First-principles data

C<sub>6</sub>H<sub>6</sub>N<sub>2</sub>O<sub>4</sub>S in Cc
functional: rVV10
remark: doubtful
effective mass of electrons: 6.24 m_0

LiRbTe<sub>2</sub>Zn in I-4m2, on the lattice of KLiZnTe2
functional: EV93
effective mass of electrons: 0.23 m_0

BePb<sub>3</sub>S<sub>4</sub> in I-42m
functional: HSE06
effective mass of electrons: 0.79 m_0

C6H12Se2 in P-1, at 0.5 GPa
functional: r2SCAN+D3(BJ)
effective mass of electrons: 2.46 m_0

C4H5NO3 in P212121, at 4 GPa
functional: r2SCAN+rVV10
remark: doubtful
effective mass of electrons: 4.58 m_0

NaNbO3 in Pm-3m, at 8 GPa
functional: r²SCAN
remark: doubtful
effective mass of electrons: 0.41 m_0

CsICl6 in R-3
functional: PBEsol+D3(BJ)
effective mass of electrons: 1.06 m_0

Br<sub>5</sub>Na<sub>3</sub>Rb<sub>2</sub> in C2/m
functional: WC
effective mass of electrons: 0.34 m_0